Simulation summary

Crystal & Space group & System & Functional & Remark & Result \\
\hline
Au2ZnGa2 & P-3m1 & on the lattice of Pt2ZnGa2 & HSE06 hybrid DFT & without LO-TO splitting & ω$_{max}$(Γ) 243 cm⁻¹ \\
Ni2 Pt7 & P$\bar{3}$1m, trigonal & +1.6% biaxial strain in the (11-20) plane & PBEsol+DMFT & - & calculated E$_{g}$ 0.00 eV \\
Cd5 S2 Te4 Zn1 & P3m1, trigonal & - & PET-MAD-S 1.6 (machine-learned potential) & - & single-crystal elastic constant C44 12.81 GPa; Poisson's ratio (Voigt–Reuss–Hill average) 0.340; longitudinal acoustic velocity (polycrystalline average) 3.484 km/s; S-wave velocity of the polycrystalline material 1.714 km/s; θ$_{D}$ from the mean sound velocity 183.2 K \\
Br2 Cr1 H4 O2 & C2/m, monoclinic & - & DFT (PBEsol) & - & highest spin magnetic moment among all atomic sites 3.191 Bohr magnetons \\